Calculated properties

DFT (r2SCAN) predicts that Ir2Co in P-3m1, No. 164 has a D_calc of 18.48 g/cm³, a decomposition energy (negative if stable) of 38 meV/atom, an energy of cohesion of 6.29 eV per atom and an electronic DOS g(EF) of 1.07 per eV per atom. DFT (r2SCAN) gives a (11-20) slab of CuBa2Ra2AsS3 in P63/mmc, No. 194 a surface formation energy of 0.67 J m-2. DFT (r2SCAN) predicts that In4Pt6TaHf5Sb2 in C2, No. 5 has a magnetization M of 0.00 Bohr magnetons per atom. r²SCAN+rVV10 gives InPrSrS4 in Pnma, No. 62 a shear modulus of elasticity of 27 GPa and a Young's modulus E of 72 GPa.